DFT results

HSE06 on r2SCAN geometries run on non-crystalline In–Ga–Zn oxide with [In]:[Ga]:[Zn] = 2:1:3, Zn atom (bonded to 4 O at 1.90 to 2.02 Å) (the higher in coupling of 2 such), melt-quench model no. 3, without defects (remark: such values missed their lab check; a learned potential made the glass) finished: electric quadrupole interaction constant C_Q(⁶⁷Zn) = 14.7 MHz
HSE06 on r2SCAN geometries run on a-GaZnO (Ga:Zn = 1:1), Zn atom (bonded to 4 O; to 5 O without the defect; 3.97 Å from the defect) at interstitial H (charge -1; as H on metal; nearest metals Ga at 1.6 Å, Zn at 1.7 Å, Zn at 2.7 Å, Ga at 2.7 Å and Ga at 3.2 Å) (remark: such values missed their lab check; a learned potential made the glass; usually not the lowest form at this charge; includes a lasting rearrangement of the glass) finished: electric quadrupole interaction constant C_Q(⁶⁷Zn) = 15.0 MHz
HSE06 on r2SCAN geometries run on a-InZnO (In:Zn = 1:2), Zn atom (bonded to 4 O; 2.83 Å from the defect) at an O vacancy (charge 0; the missing O was bonded to 1 In and 3 Zn; nearest metals Zn at 1.6 Å, In at 1.6 Å, Zn at 2.2 Å, Zn at 2.8 Å and In at 3.3 Å) (remark: such values missed their lab check; a learned potential made the glass; it may ionize in a larger cell) finished: electric quadrupole interaction constant C_Q(⁶⁷Zn) = 26.3 MHz
LAK on r2SCAN geometries run on non-crystalline In–Ga–Zn oxide with [In]:[Ga]:[Zn] = 1:2:1, Zn atom (bonded to 4 O and 1 H; to 4 O without the defect; 1.94 Å from the defect) at an O vacancy with one H 3.9 Å away (charge -1; as H on metal; the missing O was bonded to 1 In and 2 Ga; the metals nearest to the vacant site are In at 1.4 Å, Ga at 1.7 Å, Zn at 2.2 Å, Ga at 2.8 Å and Zn at 3.6 Å) (remark: such values missed their lab check; a learned potential made the glass; metals trap two of the electrons, and in HSE06 such forms are almost never as stable as charge +1) finished: electric quadrupole interaction constant C_Q(⁶⁷Zn) = -5.7 MHz
r²SCAN run on amorphous Ga-Zn oxide (Ga:Zn = 1:2), Zn atom (bonded to 5 O at 1.94 to 2.23 Å), defect-free, quenched sample 4 (remark: such values missed their lab check; a learned potential made the glass) finished: electric quadrupole interaction constant C_Q(⁶⁷Zn) = 28.1 MHz, EFG tensor asymmetry = 0.51
r²SCAN run on non-crystalline In–Ga–Zn oxide with [In]:[Ga]:[Zn] = 5:1:6, Zn atom (bonded to 5 O; to 6 O without the defect; 2.72 Å from the defect) at an O vacancy with one H 2.6 Å away (charge -1; as H on metal; the missing O was bonded to 2 In and 2 Zn; the metals nearest to the vacant site are In at 1.6 Å, In at 1.9 Å, Zn at 2.6 Å, Zn at 2.7 Å and Zn at 2.9 Å) (remark: such values missed their lab check; a learned potential made the glass; it may ionize in a larger cell; metals trap two of the electrons, and in HSE06 such forms are almost never as stable as charge +1) finished: electric quadrupole interaction constant C_Q(⁶⁷Zn) = -23.5 MHz, EFG tensor asymmetry = 0.75
HSE06 on r2SCAN geometries run on amorphous In-Ga-Zn oxide (In:Ga:Zn = 1:3:6), Zn atom (bonded to 4 O at 1.90 to 2.02 Å), defect-free, quenched sample 8 (remark: such values missed their lab check; a learned potential made the glass) finished: electric quadrupole interaction constant C_Q(⁶⁷Zn) = 14.8 MHz
HSE06 on r2SCAN geometries run on amorphous In-Zn oxide (In:Zn = 1:5), Zn atom (bonded to 4 O; 3.56 Å from the defect) at an O vacancy (charge +2; the missing O was bonded to 1 In and 3 Zn; nearest metals Zn at 2.0 Å, Zn at 2.2 Å, Zn at 2.5 Å, In at 2.6 Å and In at 3.3 Å) (remark: such values missed their lab check; a learned potential made the glass) finished: electric quadrupole interaction constant C_Q(⁶⁷Zn) = 28.2 MHz
HSE06 on r2SCAN geometries run on a-InZnO (In:Zn = 1:3), Zn atom (bonded to 4 O; 3.53 Å from the defect) at interstitial H (charge +1; as a hydroxyl; nearest metals Zn at 2.3 Å, Zn at 2.4 Å, In at 2.7 Å, Zn at 2.9 Å and Zn at 3.2 Å) (remark: such values missed their lab check; a learned potential made the glass; includes a lasting rearrangement of the glass) finished: electric quadrupole interaction constant C_Q(⁶⁷Zn) = 19.0 MHz
LAK on r2SCAN geometries run on non-crystalline In–Ga–Zn oxide with [In]:[Ga]:[Zn] = 2:3:1, Zn atom (bonded to 5 O; to 4 O without the defect; 2.61 Å from the defect) at interstitial H (charge +1; as a hydroxyl; nearest metals Ga at 2.5 Å, Zn at 2.6 Å, Zn at 2.8 Å, In at 2.9 Å and In at 2.9 Å) (remark: such values missed their lab check; a learned potential made the glass) finished: electric quadrupole interaction constant C_Q(⁶⁷Zn) = 21.9 MHz
r²SCAN run on amorphous Ga-Zn oxide (Ga:Zn = 1:5), Zn atom (bonded to 4 O; 3.85 Å from the defect) at an O vacancy (charge +2; the missing O was bonded to 2 Ga and 1 Zn; nearest metals Ga at 1.9 Å, Zn at 2.2 Å, Zn at 3.3 Å, Zn at 3.5 Å and Zn at 3.5 Å) (remark: such values missed their lab check; a learned potential made the glass; includes a lasting rearrangement of the glass) finished: electric quadrupole interaction constant C_Q(⁶⁷Zn) = 29.9 MHz, EFG tensor asymmetry = 0.78
LAK on r2SCAN geometries run on a-InGaZnO4, Zn atom (bonded to 4 O and 1 H; to 5 O without the defect; 1.77 Å from the defect) at an O vacancy holding one H (charge -1; as H on metal; the missing O was bonded to 2 In and 1 Zn; nearest metals In at 1.8 Å, In at 1.9 Å, Zn at 2.2 Å, Ga at 2.8 Å and Ga at 3.0 Å) (remark: such values missed their lab check; a learned potential made the glass; the structure isn't a minimum in HSE06; it may ionize in a larger cell; metals trap two of the electrons, and in HSE06 such forms are almost never as stable as charge +1) finished: electric quadrupole interaction constant C_Q(⁶⁷Zn) = 23.5 MHz
LAK on r2SCAN geometries run on amorphous In-Ga-Zn oxide (In:Ga:Zn = 1:1:2), Zn atom (bonded to 4 O; 3.43 Å from the defect) at an O vacancy with one H 2.1 Å away (charge -1; as H on metal; the missing O was bonded to 2 Ga and 1 Zn; the metals nearest to the vacant site are Ga at 1.4 Å, Ga at 1.4 Å, Zn at 2.1 Å, In at 3.1 Å and Zn at 3.1 Å) (remark: such values missed their lab check; a learned potential made the glass; metals trap two of the electrons, and in HSE06 such forms are almost never as stable as charge +1) finished: electric quadrupole interaction constant C_Q(⁶⁷Zn) = -16.8 MHz
r²SCAN run on a-InZnO (In:Zn = 2:1), Zn atom (bonded to 4 O; 3.80 Å from the defect) at interstitial H (charge -1; as H on metal; nearest metals Zn at 1.6 Å, Zn at 1.7 Å, In at 2.9 Å, In at 3.3 Å and Zn at 3.6 Å) (remark: such values missed their lab check; a learned potential made the glass; usually not the lowest form at this charge; includes a lasting rearrangement of the glass) finished: electric quadrupole interaction constant C_Q(⁶⁷Zn) = 33.4 MHz, EFG tensor asymmetry = 0.34
r²SCAN run on amorphous In-Zn oxide (In:Zn = 1:1), Zn atom (bonded to 5 O; 2.68 Å from the defect) at an O vacancy (charge +2; the missing O was bonded to 2 In and 2 Zn; nearest metals In at 2.4 Å, In at 2.7 Å, Zn at 2.7 Å, Zn at 2.7 Å and Zn at 2.7 Å) (remark: such values missed their lab check; a learned potential made the glass) finished: electric quadrupole interaction constant C_Q(⁶⁷Zn) = 18.7 MHz, EFG tensor asymmetry = 0.66
LAK on r2SCAN geometries run on non-crystalline In–Ga–Zn oxide with [In]:[Ga]:[Zn] = 1:1:4, Zn atom (bonded to 5 O; 3.68 Å from the defect) at interstitial H (charge -1; as H on metal; nearest metals Zn at 1.6 Å, Ga at 2.2 Å, Ga at 2.6 Å, Ga at 3.0 Å and Zn at 3.1 Å) (remark: such values missed their lab check; a learned potential made the glass; usually not the lowest form at this charge; includes a lasting rearrangement of the glass) finished: electric quadrupole interaction constant C_Q(⁶⁷Zn) = 22.4 MHz